Calculated properties

LiLaW₂S₈ [No. 82] by PBEsol => CBM effective mass 0.98 m₀
SnSSe, isolated sheet by HSEsol => calculated band gap Eg 0.74 eV
TiBiFe₂O₆ [No. 146], at p = 6 GPa by PBE => change in cell volume -3.955 %
TaNbP₂ [No. 59] by r2SCAN => calculated density 8.621 g/cc, mean nearest-neighbour distance 2.508 angstrom, unit-cell parameter a 3.487 angstrom, cell parameter along the b axis 4.900 angstrom, unit-cell parameter c 7.571 angstrom, average P-site bond length (6 nearest neighbors) 2.562 angstrom
HfCu [No. 221] by AM05 => calculated band gap Eg 0.00 eV
zinc germanium nitride [No. 156], +1.6% uniaxial deformation along [112̄0] by PBE => strain-induced change in total energy 1.525 meV/atom, uniaxial stress σ (positive in tension) 3.028 GPa
Cr₂W₃N₅ [No. 187] by PET-OMat-S (machine-learned potential) => bulk modulus 232 GPa
D019 Ti3Ga [P63/mmc], -1.5% biaxial strain in the (0001) plane by PBEsol => strain-induced change in total energy 6.005 meV/atom, average in-plane stress (tensile positive) -4.255 GPa
CuCdGaO₃ [No. 156] by r2SCAN => unit-cell parameter a 3.065 angstrom, unit-cell parameter c 8.221 angstrom, calculated density 7.292 g/cc, mean nearest-neighbour distance 2.100 angstrom, smallest first-neighbour distance of oxygen 1.998 angstrom, maximum distance from O to its first-shell neighbors 2.287 angstrom
CuCr₄FeS₈ [No. 216] by PBEsol => unit-cell parameter a 9.697 angstrom, calculated density 4.253 g/cc, mean nearest-neighbour distance 2.257 angstrom [observed: a = 9.901 Å (spinel, powder, ordered tetrahedral cations)]
In₂SbBi [No. 11], ε_biax = +1.6% in the (001) plane by PBEsol => maximum distance from Bi to its first-shell neighbors 3.108 angstrom, out-of-plane strain normal to (001) -1.649 %
sellaite (magnesium fluoride), +1.6% uniaxial deformation along [110] by PET-OMAD-S (machine-learned potential) => strain-induced change in total energy 1.572 meV/atom, uniaxial stress σ (positive in tension) 2.795 GPa
WCo₃PtPd₃ [No. 115] by MACE-MPA-0 (machine-learned potential) => lowest zone-center optical phonon frequency (negative if imaginary) 81.06 cm⁻¹
Al₃As₂Sb [No. 156], ε_biax = +0.5% in the (101̄0) plane by r2SCAN => orientationally averaged effective hole mass (harmonic average) 0.259 m₀, strain-induced change in total energy 0.545 meV/atom, average in-plane stress (tensile positive) 0.693 GPa
La₂Sc₂InN₅ [No. 12] by LDA (remark: doubtful: the gap is so narrow that the bands may be inverted) => orientationally averaged effective hole mass (harmonic average) 0.694 m₀
Pb₈SSe₇ [No. 38] by TASK => calculated band gap Eg 1.30 eV